Simulation summary

[PBEsol] CuPt-ordered GaAs0.5Sb0.5(11-20) (space group No. 160), 10.4 Å film: surface energy = 0.56 J/m2
[LDA] RuCuAl4 (space group R-3m), (11-20) surface, 4.0 Å film: surface energy = 1.61 J/m2
[PBEsol] wurtzite BeO (space group P63mc), (10-10) surface, 18.7 Å film: surface energy = 1.52 J/m2
[PW91] wurtzite CdTe (space group P63mc), (10-10) surface, 4.0 Å film (remark: doubtful: it includes the strain energy of another functional's geometry): surface energy = 0.16 J/m2
[PET-MAD-S 1.6 (machine-learned potential)] Co2NiSi6 (space group P-3m1), (11-20) surface, 7.5 Å film: surface energy = 1.74 J/m2
[r²SCAN] BaNi2As2(001) (space group No. 12), 11.7 Å film (remark: doubtful: it includes the strain energy of another functional's geometry): surface energy = 0.66 J/m2
[PBE+D3(BJ)] ordered GaTe0.5Se0.5(11-20) (space group No. 166), 5.9 Å film (remark: doubtful: it includes the strain energy of another functional's geometry): surface energy = 0.62 J/m2
[MACE-MPA-0 (machine-learned potential)] Fe2PtPd (space group Pmmm), (110) surface, 6.5 Å film: surface energy = 1.63 J/m2
[PBEsol] CoP(100) (space group No. 62), 5.0 Å film: surface energy = 2.45 J/m2
[PET-OMat-S+D3(BJ) (machine-learned potential)] 15R-ZnS (space group R3m), (11-20) surface, 7.6 Å film: surface energy = 0.65 J/m2
[MACE-MPA-0+D3(BJ) (machine-learned potential)] MgCdZnO3(11-20) (space group No. 156), 8.4 Å film: surface energy = 1.15 J/m2
[PBEsol] rutile IrO2(100), 9.0 Å film: surface energy = 2.27 J/m2
[PBE+D4] ordered Ga0.6Al0.4P(010) (space group No. 8), 7.7 Å film (remark: doubtful: it includes the strain energy of another functional's geometry): surface energy = 1.12 J/m2
[PBE] Zr2TiN3(001) (space group No. 139), 20.3 Å film: surface energy = 1.11 J/m2
[MACE-MPA-0 (machine-learned potential)] tetragonal IrV(110), 9.6 Å film: surface energy = 2.90 J/m2
[PBEsol] rutile GeO2(101), 4.8 Å film (remark: doubtful: it includes the strain energy of another functional's geometry): surface energy = 1.11 J/m2
[vdW-DF-C09] ZrRuP(010) (space group No. 62), 5.8 Å film (remark: doubtful: it includes the strain energy of another functional's geometry): surface energy = 2.83 J/m2
[r²SCAN+rVV10] Ca3S2Se(11-20) (space group No. 187), 10.0 Å film (remark: doubtful: it includes the strain energy of another functional's geometry): surface energy = 0.99 J/m2
[PBEsol] ordered SnS0.5Te0.5(010) (space group No. 8), 8.5 Å film: surface energy = 0.29 J/m2
[r²SCAN+SOC] Y2Sc2InN5(100) (space group No. 12), 19.2 Å film (remark: doubtful: it includes the strain energy of another functional's geometry): surface energy = 2.91 J/m2
[PBE+D3(BJ)] ordered Sb2Se1.5Te1.5(010) (space group No. 12), 8.3 Å film (remark: doubtful: it includes the strain energy of another functional's geometry): surface energy = 0.60 J/m2
[r²SCAN] PtSiS(001) (space group No. 198), 11.7 Å film (remark: doubtful: it includes the strain energy of another functional's geometry): surface energy = 1.23 J/m2
[PBEsol] MnP-type NiSi(001), 8.3 Å film: surface energy = 2.18 J/m2
[PBEsol] W6Mo(110) (space group No. 12), 4.3 Å film: surface energy = 3.63 J/m2
[PBEsol] body-centered tetragonal In(100), 13.4 Å film: surface energy = 0.54 J/m2; vs experimental value: In (I4/mmm): mean surface energy 0.63 J/m² (generally measured just below melting point)
[LDA] CuIn2(010) (space group No. 12), 8.9 Å film (remark: doubtful: it includes the strain energy of another functional's geometry): surface energy = 0.61 J/m2
[rigid-ion Morse (force field)] TiO2(B), (100) facet, 11.8 Å film: surface energy = 1.27 J/m2; vs experimental value: TiO2 (rutile, P42/mnm): mean surface energy 2.2 J/m² (surface enthalpy)
[PBE] Pb3SeTe2(001) (space group No. 71), 20.1 Å film (remark: doubtful: it includes the strain energy of another functional's geometry): surface energy = 0.34 J/m2
[r²SCAN] MoP(11-20) (space group No. 187), 8.0 Å film: surface energy = 2.62 J/m2
[r²SCAN] monoclinic Ga2O3(100), 17.9 Å film (remark: doubtful: it includes the strain energy of another functional's geometry): surface energy = 0.71 J/m2
[PBE] CoZrP2(100) (space group No. 129), 3.6 Å film: surface energy = 1.46 J/m2
[PET-OMat-S (machine-learned potential)] AuCuAl4 (space group I422), (100) surface, 12.3 Å film: surface energy = 1.00 J/m2